Calculated properties

Formula & Space group & Case & Functional & Remark & log10 of the equilibrium association constant K = [XY]/([X][Y]) in dilute solution at 100 °C (pair and free-solute concentrations per host atom) & log10 of the equilibrium association constant K = [XY]/([X][Y]) in dilute solution at 400 °C (pair and free-solute concentrations per host atom) \\
\hline
Cu & Fm-3m & W-S pair (W on Cu's site and S on Cu's site), 108-site supercell & RPBE on rescaled r²SCAN geometries & not checked against measurements; the interaction reaches far, so further shells and periodic images may matter; only an order of magnitude, with no vibrational entropy & 4.6 & 3.1 \\